Computed values

| crystal | symmetry | system | method | remark | result |
|---|---|---|---|---|---|
| SrMgZn | - | (001)-oriented slab, roughly 8 angstroms thick, using the ordered phase's crystallographic axes | HSE06 | - | work function 2.32 eV |
| FeRh2Al8 | Immm | (001) surface, 10.7 Å film | HSE06 | not the ground state | spin polarization near the Fermi level 2.86 %; largest on-site spin moment 2.311 μB |
| CaAl$_2$Te$_4$ | - | (100)-oriented slab, approximately 12 Å thick, indexed in the ordered unit cell, with S on the outermost Te sites | PBEsol | - | VBM depth below vacuum 5.70 eV |
| Ti2Pd2In | P4/mbm | (100) surface, 3.7 Å film | PBEsol | - | surface energy γ 1.77 J/m2 |
| SrTiSb2 | R-3m | (11-20) surface, 8.2 Å film | HSE06 | - | computed energy gap 0.49 eV |
| Y$_3$CuAl$_5$ | P-62m, #189 | - | PET-MAD-S 1.6 (machine-learned potential) | - | elastic stiffness constant C$_{44}$ 73.08 GPa; ν$_{VRH}$ 0.213; longitudinal wave velocity of the polycrystalline aggregate 5.746 km/s; polycrystalline shear wave velocity 3.469 km/s; Debye temperature Θ$_D$ from the average sound velocity 418.6 K |
| SrRuFeGe₂ (strontium ruthenium iron germanide) | I-4m2 | neutral Fe vacancy (V_Fe), 25-atom simulation cell, with respect to the elemental phases | MACE-MPA-0 (machine-learned potential) | - | defect formation energy 0.40 eV |
| Y$_2$SnTe$_4$(001) slab | C2/m, #12 | film thickness 6.8 Å | HSE06 | - | computed energy gap 0.00 eV |
| Mo$_6$IrCu | Pm-3, #200 | - | HISS | - | density of states within about 0.4 eV of the Fermi energy 0.836 states/eV per atom |
| CaAu$_2$Al | Pnma, #62 | Al-site In (In$_{Al}$), 1 out of 8 | r²SCAN-L | - | density of states within about 0.4 eV of the Fermi energy 0.348 states/eV per atom |
| In3Al3N4P2 | P1 | neutral N vacancy (next to 1 Al), 24-atom cell | r2SCAN | - | maximum host-atom displacement 0.144 Å |
| Ag$_2$Au$_3$In | C2, #5 | - | r2SCAN | - | computed energy gap 0.00 eV |
| CaNi$_4$Ga$_8$ | C2/m, #12 | - | r2SCAN | - | density of states within about 0.4 eV of the Fermi energy 0.340 states/eV per atom |
| ZrTiNi2Ge2 | R3m | - | r²SCAN+rVV10 | - | computed maximum bandgap in the neighbourhood of the Fermi energy 0.766 eV; computed energy separation between the highest filled and lowest empty states 0.766 eV |
| Co$_2$AlSi$_2$ | P-3m1, #164 | - | PBEsol | - | density of states within about 0.4 eV of the Fermi energy 0.335 states/eV per atom |
| In$_8$Al$_4$P$_6$Sb$_5$As | Cm, #8 | - | PBEsol | - | E$_{form}$ -0.16 eV per atom |